Within one-shot HSE06 on r²SCAN+rVV10 orbitals and geometries, a free-standing (110) film of 5 cation layers cut from polar orthorhombic (Pmn21) HfO2 (indexed on a 3.4 × 5.1 × 3.8 Å cell, bare) (remark: not checked against measurements) is found to have a γ<sub>surf</sub> (mean of both faces) of 1.3 J/m^2, an energy with respect to the bulk monoclinic (P21/c) phase of 512.1 meV per cation and an energy of the uncleaved crystal above the bulk monoclinic phase (space group P21/c) of 136.2 meV per cation.
Within B2GP-PLYP-D3(BJ)//ωB97X-D3(BJ), gaseous Ir(CO)(PMe3) (name: carbonyl(trimethylphosphine)iridium) (remark: not checked against measurements) is found to have a vertical ionization energy of 7.40 eV and a vertical detachment energy (VDE) of the anion of 2.02 eV.
Within rev-vdW-DF2//r²SCAN+rVV10, SiCl<sub>4</sub>/Si(100)-(2×1) with OH and H on opposite ends of each dimer and every OH on the same side of the row (associative (non-dissociative) adsorption at 0.85 nm⁻²) (remark: not checked against measurements) is found to have an energy of adsorption, negative when adsorption is favorable of -0.34 eV.
Within PBEsol ΔSCF on r²SCAN geometries, a nearest-neighbor V<sub>Si</sub>–H<sub>i</sub> pair in low quartz (silica) (charge -1, atom: Si with 4 O at 1.56 to 1.66 Å, 2.8 Å from the defect) (remark: such values missed their lab check; the frozen core may make Si's shifts 10 to 20% too large) is found to have a change in silicon 2p binding energy from its perfect-crystal value of -2.00 eV.
gaseous PbH4 (name: lead tetrahydride) was studied in B2GP-PLYP-D3(BJ)//ωB97X-D3(BJ) (remark: not checked against measurements), where its vertical ionization energy equals 10.97 eV and its adiabatic IE to a weakly bound cationic complex of fragments equals 8.18 eV.
a vacant O site near the interface of orthorhombic-phase Hf<sub>0.5</sub>Zr<sub>0.5</sub>O<sub>2</sub>(100) on amorphous SiO<sub>2</sub> (1.9 Å deep in the a-SiO<sub>2</sub> layer measured from interface 1, bonded to 2 Si) was studied in r²SCAN (remark: one site in one model; the defect moves or rebonds away from this site; a nearby site is lower; a lower state of another sort isn't counted; not converged with the cell's size; the same calculation in HSE06 missed its lab check), where its effective electron correlation energy, U_eff, of the defect in charge state +1 equals -2.03 eV.
Within PBEsol on HSE06 geometries, Sb<sub>Zn</sub> in zinc oxide (charge +2, spin 1/2, about C3v symmetry, nucleus: Zn with 4 O at 1.96 to 2.05 Å, 5.16 Å from the atom with the most spin) (remark: this charge is never the stable one) is found to have a ⁶⁷Zn electric quadrupole coupling e²qQ/h of 12.5 MHz and an integrated spin magnetization in the atom's Voronoi volume of 0.003 electrons.
an adlayer of SiF on Si-terminated TiSi(210) (axes b < c < a) (0.97 nm² cell) was studied in RPBE//rev-vdW-DF2 (remark: not checked against measurements; at best metastable in rev-vdW-DF2), where its adlayer formation energy per adsorbate at 14.4 nm⁻², from HF(g), SiH<sub>4</sub>(g) and H<sub>2</sub>(g) equals -0.51 eV.
Within DFT-LDA, CaTiO<sub>3</sub> perovskite ((110) thin film at a biaxial misfit strain of -2%, Pnma symmetry, a ≤ b in pseudocubic notation) (remark: not checked against measurements) is found to have a lattice constant a of 3.773 Å, a cell parameter along the b axis of 3.773 Å, a unit-cell dimension c of 3.692 Å, a cell volume per formula unit of 52.50 Å³, a mean metal–anion–metal bridging angle between octahedra of 152.1 ° and a maximum lattice angle deviation from 90° of 2.4 °.
The reaction N-H* + Hf(NMe2)4 → N-Hf(NMe2)3* + HNMe2 (Hf(NMe2)4 = tetrakis(dimethylamido)hafnium) on AlN(0001) slab in which three of every four top aluminum atoms carry NH<sub>2</sub> and the fourth carries NH<sub>3</sub> (simulation cell cross-section 1.00 nm²) was studied in optB88-vdW//r²SCAN+rVV10 (remark: r2SCAN+rVV10 missed its lab check on barriers; crowded by its periodic images; the polar slab has an unscreened field), where its surface reaction barrier starting from the adsorbed state equals 0.77 eV and its ΔE<sub>TS</sub> (vs. separated reactants) equals -0.21 eV.
the Ru(0001) surface carrying 1.3 adsorbed chlorine atoms per nm², with no termination before adsorption (0.76 nm^2 surface supercell) was studied in RPBE//r²SCAN+rVV10 (remark: r2SCAN+rVV10 missed its lab check on level shifts), where its vacuum level relative to the Fermi level equals 4.76 eV and its work-function difference, modified minus unmodified surface equals -0.04 eV.
An O atom (bonded to 1 In and 2 Ga; 2.53 Å from the defect) at an O vacancy (charge 0; the missing O was bonded to 3 Ga; nearest metals Ga at 1.4 Å, Ga at 1.5 Å, Ga at 2.3 Å, Ga at 2.7 Å and Ga at 3.4 Å) in amorphous In-Ga oxide (In:Ga = 1:5) was studied in LAK on r²SCAN geometries (remark: such values missed their lab check; a learned potential made the glass; includes a lasting rearrangement of the glass), where its oxygen-17 quadrupolar coupling C_Q equals 4.00 MHz.
Within HISS, an oxygen vacancy near the a-Al<sub>2</sub>O<sub>3</sub>/β-Ga<sub>2</sub>O<sub>3</sub>(-201) interface (1.1 Å into the β-Ga2O3 from interface 1) (remark: one site in one model; shallow levels aren't counted) is found to have a stable charge with the Fermi level at the VBM of β-Ga2O3 of 2 e and a stable charge with the Fermi level at the CBM of β-Ga2O3 of 0.00 e.
Within HSE, a nearest-neighbor V<sub>Ge</sub>–F<sub>i</sub> pair in zinc-blende Si<sub>0.5</sub>Ge<sub>0.5</sub> (an ordered alloy, charge -2, spin 1/2, about Cs symmetry, nucleus: F with 1 Si at 1.62 Å, part of the defect, 2.77 Å from the atom with the most spin) (remark: rough, as it's sensitive to the k-mesh; in a test radical the isotropic part was over 25% off the all-electron value) is found to have a ¹⁹F principal hyperfine coupling constant (smallest in magnitude) of -10.1 MHz, an intermediate-magnitude principal value of the ¹⁹F hyperfine tensor of -19.0 MHz, a principal fluorine-19 hyperfine coupling of greatest magnitude of 26.5 MHz and a core-polarization contribution to the isotropic ¹⁹F hyperfine constant of -12.5 MHz.
The reaction [C2H5O]* + HfCl4 → Cl* + [C2H5O]HfCl3 at a full inhibitor layer of ethanol (bound by EtOH + OH* → C2H5O* + H2O; 5.4 per nm²) on a-Al<sub>2</sub>O<sub>3</sub> with a surface OH coverage of 7.2 per nm² (cell footprint 1.11 nm², gas pressure set to 10 Pa) was studied in transition-state theory on ωB97M-V//r²SCAN+rVV10 (remark: not checked against measurements; from a constrained structure, not a true saddle; one patch of a glass that a learned potential made; the slab has a lower form; with estimated vibrations), where its log10(net TOF / s⁻¹) at 150 °C, without competing reactions equals 4.2, its log10(net TOF / s⁻¹) at 250 °C, without competing reactions equals 4.1 and its log10(net TOF / s⁻¹) at 350 °C, without competing reactions equals 4.0.
Within r²SCAN with HSE06 band edges + a polaron self-interaction correction, Na<sub>Al</sub> in magnesium aluminate spinel (remark: the host's gap may be too narrow) is found to have an ε(-1/-2) − E<sub>v</sub> of 2.66 eV and an E<sub>c</sub> − ε(-1/-2) of 4.52 eV.
Within a mean-field microkinetic model on r²SCAN+rVV10//rev-vdW-DF2 (worse than guessing on published processes), CoSi growth by thermal ALD from the tetramethylethylenediamine complex Co(tmeda)Cl<sub>2</sub> followed by SiH<sub>3</sub>Cl on a CoSi(100) surface terminated by both Co and Si (doses: 10 Pa for 2 s then 100 Pa for 10 s, with 5 s purges, tmeda: tetramethylethylenediamine) (remark: this model missed its lab check; growth from the precursor alone may be false; the precursor already loosens a ligand as it lands; the model has no sink for the precursor's carbon, so any that stays limits growth; some by-products' volatility is assumed; the slab's lower magnetic state isn't used; no growth of CoSi; that may be false, as this functional puts deposition too far uphill) is found to have a net number of Co atoms deposited per unit area per cycle at 100 °C of 0.00 atoms/nm² and a net number of Si atoms deposited per unit area per cycle at 100 °C of 0.00 atoms/nm².
B-doped wurtzite AlN with B on 4.17% of cation sites ((0001) thin film, in-plane biaxial strain +1%, one Al<sub>46</sub>B<sub>2</sub>N<sub>48</sub> quasirandom supercell, homogeneous ferroelectric switching along the path through the planar h-BN-like configuration) was studied in GGA-PBEsol, where its spontaneous polarisation along c, taken as half the switched charge equals 131.1 μC cm⁻².
A nearest-neighbor Zn<sub>Ga</sub>–Zn<sub>Ga</sub> pair in IGZO (P2/m) (Ga and Zn ordered in rows, charge 0, spin 1, about C2h symmetry, nucleus: In with 6 O at 2.16 to 2.21 Å, 3.27 Å from the atom with the most spin, mean of 2 alike) was studied in r²SCAN on HSE06 geometries (remark: the isotropic part lacks core polarization), where its Fermi contact hyperfine parameter a of ¹¹⁵In equals -14.8 MHz and its ¹¹⁵In dipolar hyperfine coupling T (A∥ = A<sub>iso</sub> + 2T) equals -0.09 MHz.
Within r²SCAN+rVV10//rev-vdW-DF2, the reaction Mo(acac)3(g) + 15/4 CH3OH(g) → Mo(s) + 39/4 CO(g) + 9 CH4(g) (acac: acetylacetonate) (remark: this method missed its lab check, putting depositions too far uphill) is found to have a ΔE<sub>rxn</sub> (electronic) of 8.00 eV, a reaction Gibbs energy at 200 °C with all gaseous species at partial pressures of 1 bar of -3.08 eV, a reaction Gibbs energy at 300 °C with all gaseous species at partial pressures of 1 bar of -5.12 eV and a reaction Gibbs energy at 400 °C with all gaseous species at partial pressures of 1 bar of -7.13 eV.
The reaction Zr(CH3)2* + 2 F* → Zr vacancy + ZrF2(CH3)2(g) at a top Zr atom (originally bonded to 6 F) on β-ZrF4(100) (1.54 nm² cell) was studied in HSE06-D3(BJ)//r²SCAN+rVV10 (remark: not checked against measurements), where its E<sub>des</sub>(etch product) equals 2.98 eV.
Within HSE06-D3(BJ)//r²SCAN+rVV10 with a ωB97M-V cluster correction, the reaction N-SiH2(NEt2)* + H → N-SiH(NEt2)* + H2 (hydrogen abstraction by a radical; following N-H* + SiH2(NEt2)2 → N-SiH2(NEt2)* + HNEt2; the grafted Si is bonded to one NH of the surface) on β-Si3N4(0001) with 6.0 NH2 and 6.0 NH per nm² (1.50 nm² cell) (remark: not checked against measurements; no saddle was found) is found to have an overall kinetic barrier (largest E<sub>later</sub> − E<sub>earlier</sub> over all pairs of states, counting desorption) of 0.06 eV.
Within r²SCAN molecular dynamics, one impact of a neutral 15 eV He atom on bare W(100) slab (perpendicular impact on a slab at 0 K, lateral offsets of 1.81 and 1.89 Å from two uppermost W atoms, depth positive below the highest host atom and negative above) (remark: one trajectory, not a mean) is found to have a projectile depth at 0.5 fs of -3.02 Å, a projectile depth at 2.9 fs of -2.37 Å, a projectile depth at 5.4 fs of -1.72 Å, a projectile depth at 7.8 fs of -1.07 Å, a projectile depth at 10.4 fs of -0.43 Å and a projectile depth at 13.2 fs of 0.22 Å.
Within RPBE//r²SCAN+rVV10, the reaction Hf(NH3)* + 4 F* → Hf vacancy + HfF4(NH3)(g) at a top Hf atom (originally bonded to 6 F) on HfF<sub>4</sub> (amorphous) (1.39 nm^2 surface supercell) (remark: not checked against measurements; one site of one small amorphous model) is found to have an E<sub>des</sub>(etch product) of 0.94 eV.
Within r²SCAN, the Σ57 (871)[-111] symmetric tilt grain boundary in fcc Al (remark: not checked against measurements; may depend on the cell's size) is found to have a Griffith work of fracture to the crystal's plain, relaxed surfaces of 1.78 J/m^2.
Within detailed balance with unit sticking on r²SCAN+rVV10//rev-vdW-DF2, AlH2Cp adsorbed on Al/Sc-terminated Al3Sc(111) (remark: the same calculation in rev-vdW-DF2 missed its lab check on binding energies; some starts fell apart, so it may be short-lived) is found to have a log10(k<sub>des</sub>/s⁻¹) at 200 °C of -1.8, a log10(k<sub>des</sub>/s⁻¹) at 300 °C of 1.5 and a log10(k<sub>des</sub>/s⁻¹) at 400 °C of 3.9.
an O vacancy near the interface of HfO<sub>2</sub> on SiO<sub>2</sub> on Si(001) (0.5 Å into the amorphous SiO2 from interface 2, the first interface of SiO2 with HfO2, at a site bonded to 2 Hf + 1 Si, Fermi level at the VBM of Si, against O2 molecules) was studied in HSE (remark: one site in one model; not checked against measurements), where its formation energy of the 0 charge state equals 5.56 eV.
Within CCSD(T)//ωB97X-D3(BJ), gaseous Co(OMe)2 (name: dimethoxocobalt) (remark: not checked against measurements; an electronic state is unsure) is found to have a vertical ionization energy of 8.90 eV.
the gas-phase ion-pair formation e⁻ + PF2Cl → PF2⁺ + Cl⁻ + e⁻ was studied in ωB97M-V//ωB97X-D3(BJ) (remark: not checked against measurements), where its thermochemical threshold at 0 K equals 8.89 eV.
Ni<sub>Ga</sub> in β-gallium oxide (C2/m) (charge 0, spin 1/2, on the Ga site with 6 O at a mean 2.00 Å, about C1 symmetry, nucleus: Ga with 4 O at 1.81 to 1.87 Å, 3.37 Å from the atom with the most spin) was studied in PBEsol on HSE06 geometries, where its ⁶⁹Ga quadrupole coupling constant equals -17.0 MHz and its integrated spin magnetization in the atom's Voronoi volume equals 0.005 electrons.
Within B3LYP-D4/C-PCM with no outer waters, aqueous-phase [Cu(HO<sub>2</sub>)(OH)(H<sub>2</sub>O)<sub>3</sub>] (square pyramidal, doublet, ligand bound by 1 O, protonated at O; ligand, in any protonation state: peroxide) is found to have an O–H bond length of the H with the most positive partial charge of 0.972 Å, a ZPE of 266.8 kJ mol⁻¹ and a ligancy of Cu of 5.
Within binary-encounter-Bethe (BEB) theory on Hartree-Fock orbitals with an ωB97M-V threshold, gaseous SiF2(SH) (name: difluoro(sulfanyl)silicon) (remark: not checked against measurements) is found to have a maximum total electron ionization cross section σ<sub>max</sub> of 7.86 Å² and an incident electron energy at maximum ionization cross section of 82 eV.